DFT results

With r2SCAN, we obtain for the Ca-Ag-Al compound CaAg4Al6 (P-6m2, no. 187) a density of states within about 0.4 eV of the Fermi energy of 0.281 states/eV per atom. With PBEsol, we obtain for Co at the Ge position in yttrium germanide (Y5Ge3) (P6_3/mcm, no. 193) (doped with 16.7% cobalt) a density of states within about 0.4 eV of the Fermi energy of 0.772 states/eV per atom. With HISS, we obtain for manganese zinc gallium carbide (Mn4ZnGaC2) (P-6m2, no. 187) a density of states within about 0.4 eV of the Fermi energy of 0.273 states/eV per atom, a spin polarization near the Fermi level of -4.84 % and a largest single-site spin moment (m_max) of 3.179 Bohr magnetons. Calculations on Mo at the Pd position in CsCl-type PdAl (site fraction 1/16) with HSE06 yield a density of states within about 0.4 eV of the Fermi energy of 0.289 states/eV per atom.